At the r2SCAN meta-GGA level, monoclinic FeCo3B4 (Pm, #6) shows a Fe-site V_zz of -4.00 ×10²¹ V/m² and a (V_xx − V_yy)/V_zz at the Fe site of 0.31.
According to r2SCAN meta-GGA, orthorhombic Y2InSn3 (Cmmm, #65) has an Y-site V_zz of -1.68 ×10²¹ V/m², a (V_xx − V_yy)/V_zz at the Y site of 0.63, an In-site V_zz of 10.4 ×10²¹ V/m², a (V_xx − V_yy)/V_zz at the In site of 0.56, an In quadrupolar coupling constant C_Q (absolute value) of 194 MHz and a position of the highest-frequency peak in the indium NQR spectrum of 31.5 MHz.
At the r²SCAN+rVV10 level, K5SiP3 (Pnma) shows a Si-site V_zz of 6.13 ×10²¹ V/m² and a (V_xx − V_yy)/V_zz at the Si site of 0.04.
According to r²SCAN+rVV10, orthorhombic Y3InTe6 (Cmc2_1, #36) has an In-site V_zz of -5.75 ×10²¹ V/m², a (V_xx − V_yy)/V_zz at the In site of 0.88, an In quadrupolar coupling constant C_Q (absolute value) of 107 MHz and a position of the highest-frequency peak in the indium NQR spectrum of 16.7 MHz.
According to r²SCAN+rVV10, C14H18ClNO3 (P-1) has a N-site V_zz of -9.68 ×10²¹ V/m², a (V_xx − V_yy)/V_zz at the N site of 0.28, a N quadrupolar coupling constant C_Q (absolute value) of 4.79 MHz, a position of the highest-frequency peak in the nitrogen NQR spectrum of 3.92 MHz, a Cl-site V_zz of 34.5 ×10²¹ V/m² and a (V_xx − V_yy)/V_zz at the Cl site of 0.08.
According to r2SCAN meta-GGA, orthorhombic Y2MgCu2 (Immm, #71) has an Y-site V_zz of -2.66 ×10²¹ V/m², a (V_xx − V_yy)/V_zz at the Y site of 0.64, a Mg-site V_zz of 1.75 ×10²¹ V/m², a (V_xx − V_yy)/V_zz at the Mg site of 0.25, a Mg quadrupolar coupling constant C_Q (absolute value) of 8.41 MHz and a position of the highest-frequency peak in the magnesium NQR spectrum of 2.49 MHz.
At the r2SCAN meta-GGA level, MgHf6In (P4/mmm) shows a Mg-site V_zz of -0.13 ×10²¹ V/m², a (V_xx − V_yy)/V_zz at the Mg site of 0.00, a Mg quadrupolar coupling constant C_Q (absolute value) of 0.643 MHz, a position of the highest-frequency peak in the magnesium NQR spectrum of 0.193 MHz, an In-site V_zz of 1.10 ×10²¹ V/m² and a (V_xx − V_yy)/V_zz at the In site of 0.00.
At the r²SCAN+rVV10 level, monoclinic RbHf2Cl9 (P2/c, #13) shows a Rb-site V_zz of 0.91 ×10²¹ V/m², a (V_xx − V_yy)/V_zz at the Rb site of 0.23, a Rb quadrupolar coupling constant C_Q (absolute value) of 2.94 MHz, a position of the highest-frequency peak in the rubidium NQR spectrum of 1.48 MHz, a Hf-site V_zz of 4.03 ×10²¹ V/m² and a (V_xx − V_yy)/V_zz at the Hf site of 0.70.